Computed values

According to DFT-r2SCAN, wurtzite AlN doped with 20.8% B on the cation sites (no applied stress, one SQS realization with cell contents Al₃₈B₁₀N₄₈) (remark: the same calculation in r2SCAN+rVV10 missed its lab check) has a squared thickness-mode coupling factor k_t² of 1.9 %.
According to r²SCAN+rVV10, wurtzite GaN with Sr on 8.33% of the cation sites and Ti on 8.33% of the cation sites (stress-free, one quasi-random Ga40Sr4Ti4N48 cell) (remark: not checked against measurements) has a squared thickness-mode coupling factor k_t² of 1.9 %.
At the DFT-PBEsol level, wurtzite Al0.67Sc0.33N with Y on 16.7% of the cation sites ((0001) film at -2% biaxial strain, one quasi-random Al24Sc16Y8N48 cell) (remark: the same calculation in r2SCAN+rVV10 missed its lab check) shows a squared thickness-mode coupling factor k_t² of 20.9 %.
At the DFT-HSE06 level, wurtzite Al₀.₆₇Sc₀.₃₃N doped with Zn on 18.8% of cation sites and charge-compensated by vacancies on 6.25% of the N sites (no applied stress, one SQS realization with cell contents Al₂₃Sc₁₆Zn₉N₄₅) (remark: the same calculation in r2SCAN+rVV10 missed its lab check) shows a squared thickness-mode coupling factor k_t² of 21.4 %.